Calculated properties

amorphous In-Ga-O with In:Ga = 1:1, H atom (neighbours In at 1.74 Å (which has 4 O); nearest O at 2.60 and 2.67 Å) at an O vacancy with one H 2.1 Å away (charge -1; as H on metal; the missing O was bonded to 2 In and 1 Ga; the metals nearest to the vacant site are Ga at 1.6 Å, In at 2.0 Å, In at 2.2 Å, In at 3.7 Å and Ga at 3.7 Å) by HSE06 on r2SCAN geometries (remark: such values missed their lab check, which had only other elements; a learned potential made the glass; it may ionize in a larger cell; metals trap two of the electrons, and in HSE06 such forms are almost never as stable as charge +1) -> C_Q (e²qQ/h) of ²H 0.059 MHz, electric field gradient asymmetry parameter 0.17
amorphous InGaZnO_x (In/Ga/Zn molar ratio 2/1/3), H atom (of a hydroxyl; nearest O at 1.001 and 1.61 Å; its O has Zn at 1.99 Å (which has 4 O), Zn at 2.02 Å (4 O), Zn at 2.02 Å (3 O)) at interstitial H (charge -1; as a hydroxyl; nearest metals Zn at 2.1 Å, Zn at 2.3 Å, Zn at 2.4 Å, In at 2.5 Å and In at 2.7 Å) by r²SCAN (remark: such values missed their lab check, which had only other elements; a learned potential made the glass; the structure isn't a minimum in HSE06; metals trap two of the electrons, and in HSE06 such forms are almost never as stable as charge +1; includes a lasting rearrangement of the glass) -> C_Q (e²qQ/h) of ²H 0.186 MHz, electric field gradient asymmetry parameter 0.04
amorphous InGaZnO_x (In/Ga/Zn molar ratio 3/2/1), H atom (neighbours Ga at 1.57 Å (which has 3 O), In at 2.15 Å (5 O); nearest O at 2.62 and 2.65 Å) at an O vacancy holding one H (charge -1; as H on metal; the missing O was bonded to 1 In and 2 Ga; nearest metals Ga at 1.8 Å, In at 2.4 Å, Ga at 2.8 Å, In at 3.4 Å and Ga at 3.5 Å) by LAK on r2SCAN geometries (remark: such values missed their lab check, which had only other elements; a learned potential made the glass; it may ionize in a larger cell; metals trap two of the electrons, and in HSE06 such forms are almost never as stable as charge +1) -> C_Q (e²qQ/h) of ²H 0.082 MHz, electric field gradient asymmetry parameter 0.19
amorphous In-Zn-O with In:Zn = 1:3, H atom (of a hydroxyl; nearest O at 0.973 and 1.92 Å; its O has In at 2.10 Å (which has 6 O), In at 2.20 Å (5 O), In at 2.32 Å (6 O)) at interstitial H (charge +1; as a hydroxyl; nearest metals Zn at 2.3 Å, In at 2.5 Å, In at 2.5 Å, In at 2.7 Å and In at 2.8 Å) by HSE06 on r2SCAN geometries (remark: such values missed their lab check, which had only other elements; a learned potential made the glass) -> C_Q (e²qQ/h) of ²H 0.272 MHz, electric field gradient asymmetry parameter 0.08
amorphous In-Ga-O with In:Ga = 1:2, H atom (neighbours Ga at 1.52 Å (which has 3 O); nearest O at 2.38 and 2.56 Å) at interstitial H (charge -1; as H on metal; nearest metals Ga at 1.5 Å, Ga at 2.8 Å, Ga at 3.0 Å, Ga at 3.3 Å and In at 3.4 Å) by r²SCAN (remark: such values missed their lab check, which had only other elements; a learned potential made the glass; usually not the lowest form at this charge) -> C_Q (e²qQ/h) of ²H 0.088 MHz, electric field gradient asymmetry parameter 0.02
amorphous InGaZnO_x (In/Ga/Zn molar ratio 5/1/3), H atom (of a hydroxyl; nearest O at 0.998 and 1.68 Å; its O has In at 2.18 Å (which has 5 O), In at 2.20 Å (6 O), Zn at 2.38 Å (5 O)) at interstitial H (charge +1; as a hydroxyl; nearest metals Zn at 2.4 Å, Ga at 2.4 Å, In at 2.4 Å, In at 2.5 Å and Zn at 2.6 Å) by LAK on r2SCAN geometries (remark: such values missed their lab check, which had only other elements; a learned potential made the glass) -> C_Q (e²qQ/h) of ²H 0.189 MHz, electric field gradient asymmetry parameter 0.07
amorphous InGaZnO_x (In/Ga/Zn molar ratio 1/3/6), H atom (neighbours Zn at 1.66 Å (which has 3 O), Zn at 1.67 Å (3 O); nearest O at 2.82 and 2.94 Å) at an O vacancy holding two H (charge 0; as two H on metals; the missing O was bonded to 4 Zn; nearest metals Zn at 1.8 Å, Zn at 2.1 Å, Zn at 2.4 Å, Zn at 2.8 Å and Ga at 3.4 Å) by HSE06 on r2SCAN geometries (remark: such values missed their lab check, which had only other elements; a learned potential made the glass) -> C_Q (e²qQ/h) of ²H 0.066 MHz, electric field gradient asymmetry parameter 0.46
amorphous In-Ga-O with In:Ga = 2:1, H atom (of a hydroxyl; nearest O at 0.968 and 2.29 Å; its O has In at 2.18 Å (which has 5 O), In at 2.18 Å (6 O)) at interstitial H (charge -1; as a hydroxyl; nearest metals In at 2.5 Å, In at 2.6 Å, In at 2.7 Å, Ga at 2.8 Å and Ga at 3.1 Å) by HSE06 on r2SCAN geometries (remark: such values missed their lab check, which had only other elements; a learned potential made the glass; metals trap two of the electrons, and in HSE06 such forms are almost never as stable as charge +1; includes a lasting rearrangement of the glass) -> C_Q (e²qQ/h) of ²H 0.297 MHz, electric field gradient asymmetry parameter 0.08
amorphous InGaZnO₄ generated with a cooling rate of 3 K/ps, H atom (neighbours Zn at 1.61 Å (which has 3 O), In at 2.02 Å (4 O); nearest O at 2.59 and 2.65 Å) at an O vacancy with one H 2.1 Å away (charge -1; as H on metal; the missing O was bonded to 2 In, 1 Ga and 1 Zn; the metals nearest to the vacant site are In at 1.3 Å, In at 2.1 Å, Ga at 2.3 Å, Zn at 2.7 Å and Ga at 3.4 Å) by HSE06 on r2SCAN geometries (remark: such values missed their lab check, which had only other elements; a learned potential made the glass; metals trap two of the electrons, and in HSE06 such forms are almost never as stable as charge +1) -> C_Q (e²qQ/h) of ²H 0.064 MHz, electric field gradient asymmetry parameter 0.25
amorphous InGaZnO_x (In/Ga/Zn molar ratio 10/1/1), H atom (of a hydroxyl; nearest O at 0.988 and 1.80 Å; its O has Zn at 2.14 Å (which has 4 O), In at 2.24 Å (6 O), In at 2.38 Å (6 O)) at interstitial H (charge -1; as a hydroxyl; nearest metals In at 2.6 Å, In at 2.6 Å, In at 2.8 Å, In at 2.9 Å and Zn at 2.9 Å) by HSE06 on r2SCAN geometries (remark: such values missed their lab check, which had only other elements; a learned potential made the glass; metals trap two of the electrons, and in HSE06 such forms are almost never as stable as charge +1; includes a lasting rearrangement of the glass) -> C_Q (e²qQ/h) of ²H 0.224 MHz, electric field gradient asymmetry parameter 0.05
amorphous InGaZnO_x (In/Ga/Zn molar ratio 2/1/2), H atom (neighbours Ga at 1.63 Å (which has 3 O), Zn at 1.78 Å (3 O), In at 2.37 Å (4 O); nearest O at 2.69 and 2.90 Å) at an O vacancy holding two H (charge 0; as two H on metals; the missing O was bonded to 1 In, 1 Ga and 1 Zn; nearest metals Ga at 1.7 Å, Zn at 2.1 Å, In at 2.2 Å, Zn at 3.4 Å and Ga at 3.5 Å) by r²SCAN (remark: such values missed their lab check, which had only other elements; a learned potential made the glass) -> C_Q (e²qQ/h) of ²H 0.061 MHz, electric field gradient asymmetry parameter 0.50
amorphous In-Ga-O with In:Ga = 1:5, H atom (neighbours Ga at 1.54 Å (which has 4 O); nearest O at 2.47 and 2.50 Å) at interstitial H (charge -1; as H on metal; nearest metals Ga at 1.5 Å, Ga at 2.3 Å, Ga at 2.9 Å, Ga at 3.3 Å and In at 3.4 Å) by LAK on r2SCAN geometries (remark: such values missed their lab check, which had only other elements; a learned potential made the glass; usually not the lowest form at this charge) -> C_Q (e²qQ/h) of ²H 0.091 MHz, electric field gradient asymmetry parameter 0.13
amorphous InGaZnO_x (In/Ga/Zn molar ratio 3/1/1), H atom (neighbours In at 1.75 Å (which has 4 O), Zn at 1.99 Å (4 O); nearest O at 2.41 and 2.51 Å) at an O vacancy with one H 2.2 Å away (charge -1; as H on metal; the missing O was bonded to 4 In; the metals nearest to the vacant site are In at 1.8 Å, In at 2.0 Å, In at 2.4 Å, In at 2.6 Å and In at 3.7 Å) by HSE06 on r2SCAN geometries (remark: such values missed their lab check, which had only other elements; a learned potential made the glass; it may ionize in a larger cell; metals trap two of the electrons, and in HSE06 such forms are almost never as stable as charge +1) -> C_Q (e²qQ/h) of ²H 0.058 MHz, electric field gradient asymmetry parameter 0.17
amorphous Ga-Zn-O with Ga:Zn = 1:2, H atom (of a hydroxyl; nearest O at 0.971 and 1.97 Å; its O has Zn at 1.93 Å (which has 4 O), Zn at 1.97 Å (3 O)) at interstitial H (charge -1; as a hydroxyl; nearest metals Zn at 2.4 Å, Zn at 2.5 Å, Zn at 2.6 Å, Zn at 2.6 Å and Ga at 3.2 Å) by LAK on r2SCAN geometries (remark: such values missed their lab check, which had only other elements; a learned potential made the glass; metals trap two of the electrons, and in HSE06 such forms are almost never as stable as charge +1; includes a lasting rearrangement of the glass) -> C_Q (e²qQ/h) of ²H 0.276 MHz, electric field gradient asymmetry parameter 0.03
amorphous Ga-Zn-O with Ga:Zn = 2:1, H atom (neighbours Ga at 1.60 Å (which has 3 O), Zn at 1.82 Å (4 O); nearest O at 2.62 and 2.63 Å) at an O vacancy holding two H (charge 0; as two H on metals; the missing O was bonded to 2 Ga and 1 Zn; nearest metals Ga at 1.7 Å, Ga at 1.9 Å, Zn at 2.0 Å, Zn at 3.0 Å and Ga at 3.1 Å) by LAK on r2SCAN geometries (remark: such values missed their lab check, which had only other elements; a learned potential made the glass) -> C_Q (e²qQ/h) of ²H 0.077 MHz, electric field gradient asymmetry parameter 0.30
amorphous In-Ga-O with In:Ga = 3:1, H atom (of a hydroxyl; nearest O at 0.975 and 2.14 Å; its O has In at 2.15 Å (which has 5 O), In at 2.34 Å (6 O), In at 2.37 Å (6 O)) at interstitial H (charge -1; as a hydroxyl; nearest metals In at 2.5 Å, In at 2.5 Å, In at 2.8 Å, In at 3.0 Å and In at 3.3 Å) by r²SCAN (remark: such values missed their lab check, which had only other elements; a learned potential made the glass; it may ionize in a larger cell; metals trap two of the electrons, and in HSE06 such forms are almost never as stable as charge +1; includes a lasting rearrangement of the glass) -> C_Q (e²qQ/h) of ²H 0.272 MHz, electric field gradient asymmetry parameter 0.01